First-principles data

Compound  Symmetry  System  Method  Remark  Result
rhombohedral Ca$_4$S$_3$  #166  -  DFT (PBEsol)  -  lowest zone-centre optic mode frequency (negative when imaginary) 73.48 cm^-1
monoclinic Ru$_2$Hf$_2$C$_3$  #12  -  r2SCAN meta-GGA  -  average of the 4 shortest interatomic distances from the Ru site 2.057 Å
CoLa2PbSrTe2O12  No. 146  -  r2SCAN meta-GGA  doubtful: two programs disagree under PBEsol  magnetic moment per atom 0.16 μ_B/atom
monoclinic Y$_4$N$_2$STe$_2$  #12  -0.8% uniaxial strain along [001]  DFT (PBEsol)  -  average volume per atom 23.2 Å³ per atom
trigonal Mo$_3$Co$_4$Sn$_2$  #164  +1.12% shear strain between [1-100] and [0001]  r2SCAN meta-GGA  -  density of states within about 0.2 eV of the Fermi energy 0.569 states/eV per atom; spin polarisation near the Fermi level 26.67 %; largest local spin magnetic moment μ$_{spin}$ 1.672 μB; E$_{strain}$ 0.401 meV atom⁻¹; shear stress 0.794 GPa
orthorhombic Nb$_4$Mo$_3$Ru  #47  -  r2SCAN meta-GGA  -  calculated energy gap 0.00 eV
Sr3Lu2O5Te  P4/mmm  -  SevenNet-l3i5 (machine-learned potential)  without LO-TO splitting  highest optical phonon frequency at Γ 673 cm^-1
trigonal ZrMo$_4$Se$_{10}$  #164  -  rVV10  -  density of states within about 0.4 eV of the Fermi energy 0.623 states/eV per atom
tetragonal HfZr$_2$NbO$_8$  #139  -  mBEEF  -  density of states within about 0.4 eV of the Fermi energy 0.401 states/eV per atom
monoclinic Cd$_5$BeS$_3$Te$_3$  #8  -  r2SCAN meta-GGA  -  average volume per atom 27.7 Å³ per atom
orthorhombic AlGaS$_3$  #25  on the lattice of AlGaSe3  DFT (PBEsol)  -  CBM effective mass 0.32 m_0
Zr3S2Te2Se2  P1  P1 order with 40% unlike pairs  GAM  doubtful: it includes the strain energy of another functional's geometry  E$_{rel}$ (reference: P1 ordering, 67% unlike pairs) -0.591 meV atom⁻¹
monoclinic Na$_3$Mn$_2$SbO$_6$  #12  -  HSE06 hybrid DFT  doubtful: two programs disagree under PBEsol  calculated energy gap 2.72 eV
hexagonal TiCoSi  #189  -1.5% biaxial strain in the (10-10) plane  r2SCAN meta-GGA  -  average volume per atom 12.5 Å³ per atom
orthorhombic CsNa$_5$As$_2$  #71  -  WC  -  calculated energy gap 0.00 eV
orthorhombic AuLi$_2$  #71  -  RPA@r2SCAN  doubtful: it includes the strain energy of another functional's geometry  formation energy per atom -0.40 eV/atom